First-principles data

compound	case	functional	remark	result
benzene adsorbed on hydroxylated α-Al2O3(0001), with 15.3 bridging OH per nm²	coverage 0.73 per nm², intact	r2SCAN+rVV10	-	shortest adsorbate-surface C(ads)···H(surf) contact (non-bonded) 2.44 Å
BiMe3 adsorbed on α-cristobalite SiO2(101) with 4.9 single silanols per nm²	coverage 0.61 per nm², intact	r2SCAN+rVV10	-	shortest adsorbate-surface C(ads)···H(surf) contact (non-bonded) 2.34 Å; maximum adsorption-induced Bi–C bond length change 0.012 Å
CH$_{4}$ on the fully Si–OH terminated 4H-SiC(0001) surface	coverage 1.02 per nm², intact	r2SCAN+rVV10	an idealized termination	shortest adsorbate-surface C(ads)···H(surf) contact (non-bonded) 2.62 Å; maximum adsorption-induced C–H bond length change 0.002 Å
C$_{2}$H$_{4}$ adsorbate on hydroxylated rutile SnO$_{2}$(110) with surface densities of 4.7 nm⁻² terminal OH and 4.7 nm⁻² bridging OH	coverage 0.78 per nm², intact	r2SCAN+rVV10	-	shortest adsorbate-surface C(ads)···H(surf) contact (non-bonded) 2.40 Å; largest C-C bond length change upon adsorption 0.003 Å; maximum adsorption-induced C–H bond length change 0.001 Å
pyridine adsorbed on Si(111), with one H on each top Si atom	coverage 0.87 per nm², intact	r2SCAN+rVV10	-	shortest adsorbate-surface C(ads)···H(surf) contact (non-bonded) 2.77 Å
benzene adsorbed on Si0.5Ge0.5(100)-(2×1), with one H on each dimer atom	coverage 0.82 per nm², intact	r2SCAN+rVV10	one random arrangement of the alloy	shortest adsorbate-surface C(ads)···H(surf) contact (non-bonded) 2.79 Å
AlMe2(OiPr) adsorbed on TiN(111), with a full layer of O in the places of the next N, and H on one O in three	coverage 1.08 per nm², intact	r2SCAN+rVV10	an idealized termination; at best metastable, as a reacted form is lower in r2SCAN+rVV10	shortest adsorbate-surface C(ads)···H(surf) contact (non-bonded) 2.16 Å
CH$_{4}$ on a GaN(0001) slab with OH on three out of four top Ga atoms and H$_{2}$O on the others	coverage 0.95 per nm², intact	r2SCAN+rVV10	the slab has an unscreened polarization field; the surface is metastable, as it has a lower form	shortest adsorbate-surface C(ads)···H(surf) contact (non-bonded) 2.46 Å; maximum adsorption-induced C–H bond length change 0.003 Å
aniline adsorbed on diamond(100)-(2×1), with one H on each dimer atom	coverage 0.99 per nm², intact	r2SCAN+rVV10	-	shortest adsorbate-surface C(ads)···H(surf) contact (non-bonded) 2.73 Å
benzene adsorbed on amorphous Si2N2O with 1.7 NH2, 3.4 OH and 3.4 NH per nm²	coverage 0.85 per nm², intact	r2SCAN+rVV10	one small patch, and a learned potential made the glass; the surface is metastable, as it has a lower form	shortest adsorbate-surface C(ads)···H(surf) contact (non-bonded) 2.44 Å
aniline adsorbed on θ-TaN(0001), with a full layer of NH in the places of the next N	coverage 1.12 per nm², intact	r2SCAN+rVV10	an idealized termination	shortest adsorbate-surface C(ads)···H(surf) contact (non-bonded) 2.63 Å